Computed values

Formula  Space group  Method  Remark  Result
NaAlSe2  P-3m1, no. 164  BEEF-vdW  without LO-TO splitting  highest zone-center phonon frequency 381 cm-1
MoTaCN  P31m, no. 157  rev-vdW-DF2  -  density of states within about 0.4 eV of the Fermi level 0.198 states/eV per atom